1. AlN, point defect Mo_Al, charge +2, spin 1/2, about Cs symmetry, nucleus: N with 1 Mo at 1.95 Å and 3 Al at 1.96 Å, 1.95 Å from the atom with the most spin: r2SCAN on HSE06 geometries (remark: in a test radical the isotropic part was over 25% off the all-electron value) isotropic hyperfine parameter A_iso of ¹⁴N 0.73 MHz, nitrogen-14 anisotropic hyperfine parameter (A∥ − a)/2 3.20 MHz
2. hexagonal BN, Si_B-B_N pair, at the measured lattice, charge 0, spin 1/2, about Cs symmetry, nucleus: N with 3 B at 1.43 to 1.46 Å, 2.73 Å from the atom with the most spin, mean of 2 alike: r2SCAN on HSE06 geometries (remark: in a test radical the isotropic part was over 25% off the all-electron value) isotropic hyperfine parameter A_iso of ¹⁴N 0.57 MHz, nitrogen-14 anisotropic hyperfine parameter (A∥ − a)/2 0.92 MHz
3. GaN, Zn_Ga-Zn_Ga pair, charge -1, spin 1/2, about Cs symmetry, nucleus: N with 3 Ga at 1.92 to 1.93 Å and 1 Zn at 2.02 Å, 3.21 Å from the atom with the most spin, mean of 2 alike: DFT-HSE06 isotropic hyperfine parameter A_iso of ¹⁴N 8.97 MHz, nitrogen-14 anisotropic hyperfine parameter (A∥ − a)/2 5.24 MHz, Voronoi atomic spin population ρ 0.100 electrons, site-projected net spin of s character (PAW sphere) 0.004 electrons, N_p↑ − N_p↓ in the atom's PAW sphere 0.072 electrons